DFT results

transition state of the gas-phase protolysis Rh(hfac)(CO)2 + CH3CH(CH3)OH → Rh(CH3CH(CH3)O)(CO)2 + Hhfac, singlet path; Hhfac: hexafluoroacetylacetone (enol), hfac: hexafluoroacetylacetonate; ωB97X-D3(BJ); bond-breaking Rh···O distance: 2.94 Å; order of the breaking rhodium-oxygen bond from Mayer analysis: 0.03; bond-breaking H···O distance: 1.02 Å; order of the breaking hydrogen-oxygen bond from Mayer analysis: 0.76; length of the forming Rh–O bond: 2.05 Å; Mayer bond order of the forming Rh-O bond: 0.38